formula, case, functional, remark, "adsorbate formation energy averaged over the layer, 1.0 nm⁻², with chemical potentials set by NH3(g) and H2(g) [eV]", "adsorbate formation energy averaged over the layer, 3.9 nm⁻², with chemical potentials set by NH3(g) and H2(g) [eV]", "adsorbate formation energy averaged over the layer, 5.9 nm⁻², with chemical potentials set by NH3(g) and H2(g) [eV]", "adsorbate formation energy averaged over the layer, 7.9 nm⁻², with chemical potentials set by NH3(g) and H2(g) [eV]", "adsorbate formation energy averaged over the layer, 9.9 nm⁻², with chemical potentials set by NH3(g) and H2(g) [eV]", "adsorbate formation energy averaged over the layer, 11.8 nm⁻², with chemical potentials set by NH3(g) and H2(g) [eV]"
NH2 adlayer on the Al/Ru-terminated RuAl(110) surface, periodic surface cell of 1.01 square nanometres, optB88-vdW//rev-vdW-DF2, not checked against measurements, -0.63, -0.56, -0.51, -0.48, -0.41, -0.36